DFT results

r2SCAN+rVV10 gives a substrate-free ultrathin HfO₂ film (polar orthorhombic Pmn21 parent phase, (110) orientation, 8 cation layers) (indexed on a 3.4 × 5.1 × 3.8 Å cell, bare) (remark: not checked against measurements) a mean cation Bader charge in cation layer 1 (counted from the surface, mean of both faces) of 2.64 e, a mean cation Bader charge in cation layer 2 (counted from the surface, mean of both faces) of 2.66 e, a mean cation Bader charge in cation layer 3 (counted from the surface, mean of both faces) of 2.66 e and a mean cation Bader charge in cation layer 4 (counted from the surface, mean of both faces) of 2.66 e. HISS gives zirconium at the aluminum position in aluminum nitride (AlN) (net spin 1 μB at charge 0 and 2 μB at charge -1) (remark: such values missed their lab check) a relaxation energy (charge 0, from the geometry of charge -1) of 0.79 eV, a Huang Rhys factor (charge 0, from the geometry of charge -1) of 15, an effective phonon energy (charge 0, along the 0/-1 configuration coordinate) of 45 meV, a relaxation energy (charge -1, from the geometry of charge 0) of 0.73 eV, a Huang Rhys factor (charge -1, from the geometry of charge 0) of 14 and an effective phonon energy (charge -1, along the 0/-1 configuration coordinate) of 43 meV. r2SCAN ΔSCF on r2SCAN+rVV10 geometries predicts that a C atom (bonded to H and 2 C, and to Si of the surface; one of 2 alike) of intact adsorbed benzotriazole on bare Si(100), with buckled dimers (p(2×2)) (coverage 0.85 per nm²) (remark: its lab check passed, but had no case like this) has a core-level C 1s binding energy (from the vacuum level of the adsorbate-free surface, calibrated to one measured line) of 289.90 eV. r2SCAN-D4//ωB97X-D3(BJ) predicts that the gas-phase dissociative ionization e⁻ + SiH2(iPr) → SiH(iPr) + H⁺ + 2 e⁻ (remark: not checked against measurements) has a thermochemical threshold energy at 0 K of 16.66 eV.